Compound; Space group; System; experiment; Functional; Computed band gap Eg [eV]
Hf3TiS8; C2/m; -; -; evGW@r2SCAN; 1.32
GeS; P3m1, no. 156; under biaxial strain of +2% in the (0001) plane; unstrained GeS (Pnma): band gap 1.6 eV; HSE12s; 0.88
Al3Ru; P-3m1, no. 164; -; -; HSE06; 0.00
SiC; Imm2, no. 44; pressurized to 16 GPa; SiC (6H, P63mc) at ambient pressure: band gap 3.0 eV (298 K); GFN1-xTB (tight binding); 1.02
ZnLiRbS2; I-4m2, no. 119; -; -; HSE06; 3.73
TiGeO4; I-4m2, no. 119; under biaxial strain of +2% in the (001) plane; -; HSE06; 3.94
ScRu3B2; P6/mmm; on the lattice of LuRu3B2; -; PBEsol; 0.00
Y7InO12; Pm; -; -; r2SCAN; 3.04